First-principles data

Q: What does r²SCAN give for cubic ThFe<sub>4</sub>P<sub>12</sub> [Im-3] (species: P)?
A: The energy required to release solid P is 0.43 eV/atom and the mass of phosphorus liberated in step 1 relative to initial sample mass is 25.0 %.